Calculated properties

We ran HSE06 ΔSCF on r2SCAN geometries on C on O's site next to interstitial Li in monoclinic HfO2 [P21/c] (charge +1, on the O site with 4 Hf at 2.14 to 2.25 Å, atom: Li with 5 O at 1.86 to 2.40 Å, 1 C at 2.26 Å and 5 Hf at 2.59 to 2.81 Å, part of the defect) (remark: such values missed their lab check, which had only other elements) and found that its ΔE_B(Li 1s) relative to Li_Hf (q = -3) is 0.99 eV.
When Be on Ga's site next to interstitial Li in wurtzite GaN [P63mc] (charge 0, atom: Li with 5 N at 1.88 to 2.29 Å, 1 Be at 2.10 Å and 5 Ga at 2.27 to 2.61 Å, part of the defect) is calculated with HSE06 ΔSCF on r2SCAN geometries (remark: such values missed their lab check, which had only other elements), the ΔE_B(Li 1s) relative to Li_Ga (q = -2) is 3.30 eV.
We ran HSE06 ΔSCF on r2SCAN geometries on a substitutional C impurity at the As site next to Li at an interstitial site (C_As–Li_i) in GaAs (charge 0, atom: Li with 1 C at 2.21 Å, 3 As at 2.49 Å and 6 Ga at 2.62 to 2.95 Å, part of the defect) (remark: such values missed their lab check, which had only other elements; one k-point can split like atoms by about 0.3 eV) and found that its ΔE_B(Li 1s) relative to Li_Ga (q = -2) is 2.63 eV.
We ran HSE06 ΔSCF on r2SCAN geometries on a substitutional Li impurity at the Al site next to a N-site vacancy (Li_Al–V_N) in AlN (charge -1, atom: Li with 3 N at 1.97 to 1.99 Å, part of the defect) (remark: such values missed their lab check, which had only other elements) and found that its ΔE_B(Li 1s) relative to Li_Al (q = -2) is 0.98 eV.
We ran r2SCAN ΔSCF on B on a lattice site next to Li at an interstitial site (B_Ge–Li_i) in Ge (at the measured lattice, charge 0, atom: Li with 1 B at 2.29 Å and 9 Ge at 2.53 to 2.91 Å, part of the defect) (remark: such values missed their lab check, which had only other elements; one k-point can split like atoms by about 0.3 eV) and found that its Li 1s XPS chemical shift vs. interstitial Li (q = +1) is -0.48 eV, its initial-state Li 1s binding-energy shift with respect to the Li interstitial with charge +1 is -0.49 eV and its final-state relaxation contribution to the Li 1s BE shift (reference: Li interstitial at charge +1) is 0.01 eV.